At the r²SCAN+rVV10 level, Cs2SrTa6Cl18 (R-3, no. 148) shows an E_hull of 0.0 meV per atom, an E_coh of 4.74 eV/atom, a volumetric mass density of 5.13 g cm⁻³ and a ΔHf (incl. SOC) of -1.881 eV/atom. According to DFT-r2SCAN, KNa2O(OH) (I4mm, no. 107) has an E_hull of 41 meV per atom, an E_coh of 3.19 eV/atom and a volumetric mass density of 2.47 g cm⁻³. According to DFT-r2SCAN, CsSF5 (P21/m, no. 11) has an E_hull of 0.0 meV per atom, an E_coh of 3.29 eV/atom and a volumetric mass density of 3.30 g cm⁻³. According to r²SCAN+U, Rb2UI4F2 (C2/m) has an E_hull of 52 meV per atom and a volumetric mass density of 4.46 g cm⁻³.